Crystal & Space group & Theory & v$_F$ (rms) [10⁵ m/s] & a-axis plasma frequency [eV] & Plasma frequency along the b axis [eV] & Plasma frequency for light polarized along c [eV] \\
\hline
ordered AuCd$_{0.75}$Zn$_{0.25}$ & No. 65 & r2SCAN meta-GGA & 13.28 & 7.88 & 7.95 & 7.96 \\